{"formula": "alpha-Al2O3", "sg": "R-3c", "case": "Ni on Al's site, charge -2, spin 1/2, about C1 symmetry, nucleus: O with 3 Al at 1.78 to 1.87 Å, 2.37 Å from the atom with the most spin", "xc": "r2SCAN on HSE06 geometries", "eQV_zz/h at the ¹⁷O nucleus [MHz]": 2.92, "integrated spin magnetization in the atom's Voronoi volume [electrons]": 0.005}